Simulation summary

Within RPBE + transition-state theory with a kT/h prefactor, an N dangling bond (backed by two Si) near the interface of nitrided SiO2 on Si0.75Ge0.25(110) strained to Si (0.3 Å into the amorphous SiO2 from interface 2, total charge 0, reaction: N• + H2 → N-H + H) (remark: one path at one site in one model; the released atom ends up bonded, not free; the reactants have a lower arrangement; not checked against measurements) is found to have a log10(kf/s⁻¹) with zero-point energy correction at 125 °C of 4.8 and a log10(kf/s⁻¹) with zero-point energy correction at 400 °C of 8.3.

O vacancy in the vicinity of the a-InGaZnO4/a-SiO2 interface (model no. 2) (0.5 Å into the amorphous InGaZnO4 from interface 1, total charge +2, reaction: H in the O vacancy + H on a nearby anion → the vacancy + H2) was studied in HSE06 + transition-state theory with a kT/h prefactor (remark: one path at one site in one model; an end point may not be fully relaxed; the reactants have a lower arrangement; not checked against measurements), where its log10(kf/s⁻¹) with zero-point energy correction at 125 °C equals 1.0 and its log10(kf/s⁻¹) with zero-point energy correction at 400 °C equals 6.1.

a Ga dangling bond (backed by three N) near the interface of SiO2 on the polar faces of Al0.25Ga0.75N (0.6 Å into the Al0.25Ga0.75N from interface 1, the metal face, (0001), of Al0.25Ga0.75N against SiO2, total charge 0, reaction: Ga• + H2O → Ga-OH + H) was studied in r2SCAN+rVV10 + transition-state theory with a kT/h prefactor (remark: one path at one site in one model; the released atom ends up bonded, not free; may include a change elsewhere in the stack; the reactants have a lower arrangement; not checked against measurements), where its log10(kf/s⁻¹) with zero-point energy correction at 125 °C equals -4.1 and its log10(kf/s⁻¹) with zero-point energy correction at 400 °C equals 3.1.

non-defect Al-O bond near the interface of a-In3GaZn2O8 covered by a-Al2O3 (0.0 Å into the amorphous Al2O3 from interface 1, total charge 0, reaction: among the atoms of Al-O + HF, a step that breaks Zn-O, Zn-O, O-H, O-Al and Al-O and forms Ga-O, Zn-O, Zn-O, Zn-O, O-H and Al-O) was studied in RPBE + transition-state theory with a kT/h prefactor (remark: one path at one site in one model; a more direct path may be much lower; may include a change elsewhere in the stack; not checked against measurements), where its log10(kf/s⁻¹) with zero-point energy correction at 125 °C equals 6.7, its log10(kf/s⁻¹) with zero-point energy correction at 400 °C equals 9.4, its log10(k_reverse [s⁻¹]) at 125 °C, incl. ZPE equals 4.9 and its log10(k_reverse [s⁻¹]) at 400 °C, incl. ZPE equals 8.4.